compound; system; theory; remark; result
Ibam SiSe2(100) on Cm AlGa3N4(010) [wurtzite (11-20)]; -; r2SCAN+rVV10 with HSE06 band edges; -; "VBO (SiSe2 − AlGa3N4) -0.18 eV; CBO (SiSe2 − AlGa3N4) -1.26 eV"
tantalum(110) deposited on dinickel silicide (100); -; r2SCAN+rVV10; -; equilibrium interfacial distance d_0 1.75 Å
a-Al2O3 covered by largely disordered Ca3Sc, with 4.5 interfacial O atoms per nm²; -; r²SCAN; "a learned potential made the glass; this method failed its lab check"; EWF 3.227 eV
Zn(0001) on N-ended Ta2N(0001) (ε-Fe2N structure); -; r2SCAN+rVV10; -; "work of separation 0.96 J m⁻²; min(W_sep, 2γ_metal) 0.96 J m⁻²; equilibrium interfacial distance d_0 2.35 Å"
hexagonal BaAg5(0001)/orthorhombic Zr3AlN(001) junction; -; r2SCAN+rVV10; -; "work of separation 2.40 J m⁻²; shortest interatomic distance across the interface 2.50 Å; ΔΦ (BaAg5 relative to Zr3AlN) 0.25 eV"
Ru2Si on top of silicon(111), with O segregation; -; r²SCAN; -; interface energy -1.00 J m⁻²
tantalum on top of aluminum arsenide (001); -; r2SCAN with HSE06 band edges; "this method failed a lab check: a barrier's change between two contacts on one III–V crystal; this method failed a lab check: a barrier's change between two nitrides or other such compounds on Si or Ge"; "n-type Schottky barrier 0.79 eV; p-type Schottky barrier 1.20 eV"
Sc5Si3 on Si(111), with segregated Ca; -; r2SCAN with HSE06 band edges; this method failed its lab check; "n-type Schottky barrier 0.19 eV; p-type Schottky barrier 0.93 eV"
tetragonal BaZrN2(001)/tetragonal bismuth oxytelluride (103); -; r2SCAN+rVV10 with HSE06 band edges; -; VBO (BaZrN2 − Bi2O2Te) -0.11 eV
P63/mmc Zr(0001) on P63/mmc V2GaC(0001); -; r2SCAN+rVV10; -; "work of separation 4.19 J m⁻²; shortest interatomic distance across the interface 2.57 Å; ΔΦ (Zr relative to V2GaC) -0.52 eV"
Sn in place of Si at the interface of NiSi(100) on Si(111); 1.3×10¹⁴ per cm²; HSE06; "an idealized interface; the same calculation in r2SCAN failed its lab check"; change in the conduction-band Schottky barrier with dopant segregation (doped − undoped) -0.06 eV
Mg0.25Zn0.75O/Mg0.125Zn0.875O on Mg0.375Zn0.625O(0001); -; HSE06 + SOC; -; "CBO (Mg0.125Zn0.875O − Mg0.25Zn0.75O) -0.187 eV; calculated energy gap of Mg0.25Zn0.75O 3.037 eV; calculated energy gap of Mg0.125Zn0.875O 2.743 eV"